Calculated properties

compound & symmetry & system & functional & remark & ⁹³Nb isotropic hyperfine coupling constant [MHz] \\
\hline
elemental silicon & - & substitutional Nb dopant, charge -1, spin 1, about Td symmetry, nucleus: Nb with 4 Si at 2.50 Å, part of the defect and with the most spin & DD-PBE0 on HSE06 geometries & transition-metal guests' couplings missed their lab check; much of the isotropic part may be the PAW potential's error; the PAW potential put a test molecule's isotropic part far off; the orbital term is left out, and may be large & -9.70 \\
α-quartz silicon dioxide & P3$_{2}$21, no. 154 & substitutional Nb impurity at the Si site, charge 0, spin 1/2, about C2 symmetry, nucleus: Nb with 4 O at 1.89 to 1.90 Å, part of the defect and with the most spin & PBEsol on HSE06 geometries & transition-metal guests' couplings missed their lab check; much of the isotropic part may be the PAW potential's error; the PAW potential put a test molecule's isotropic part far off; the orbital term is left out, and may be large & 395 \\